{"formula": "gaseous MoH2Cl2", "case": "name: dichlorodihydridomolybdenum", "xc": "ωB97M-V//ωB97X-D3(BJ)", "remark": "the singlet is spin-contaminated, so the true gap is probably about twice this", "electronic energy of the singlet relative to the triplet [eV]": 0.31}
{"formula": "gaseous As(OEt)", "case": "name: ethoxoarsenic", "xc": "B2GP-PLYP-D3(BJ)//ωB97X-D3(BJ)", "remark": "the singlet is spin-contaminated, so the true gap is probably about twice this", "electronic energy of the singlet relative to the triplet [eV]": 0.31}
{"formula": "gaseous ClO⁺", "case": "triplet, cation of: chlorine monoxide", "xc": "B2GP-PLYP-D3(BJ)//ωB97X-D3(BJ)", "remark": "the singlet is spin-contaminated, so the true gap is probably about twice this", "electronic energy of the singlet relative to the triplet [eV]": 0.41}
{"formula": "gaseous SbO2⁺", "case": "triplet, cation of: antimony dioxide", "xc": "ωB97M-V//ωB97X-D3(BJ)", "remark": "the singlet is spin-contaminated, so the true gap is probably about twice this; a ground state's spin is unsure", "electronic energy of the singlet relative to the triplet [eV]": 0.06}
{"formula": "gaseous TeCl⁺", "case": "triplet, cation of: tellurium monochloride", "xc": "ωB97M-V//ωB97X-D3(BJ)", "remark": "the singlet is spin-contaminated, so the true gap is probably about twice this", "electronic energy of the singlet relative to the triplet [eV]": 0.29}
{"formula": "gaseous As(SiH3)", "case": "name: (silyl)arsenic", "xc": "B2GP-PLYP-D3(BJ)//ωB97X-D3(BJ)", "remark": "the singlet is spin-contaminated, so the true gap is probably about twice this", "electronic energy of the singlet relative to the triplet [eV]": 0.34}
{"formula": "gaseous MoF2Cl2", "case": "name: dichlorodifluoromolybdenum", "xc": "PBE0-D3(BJ)//ωB97X-D3(BJ)", "remark": "the singlet is spin-contaminated, so the true gap is probably about twice this", "electronic energy of the singlet relative to the triplet [eV]": 0.37}
{"formula": "gaseous TeMe⁺", "case": "triplet, cation of: methyltellurium", "xc": "ωB97M-V//ωB97X-D3(BJ)", "remark": "the singlet is spin-contaminated, so the true gap is probably about twice this", "electronic energy of the singlet relative to the triplet [eV]": 0.33}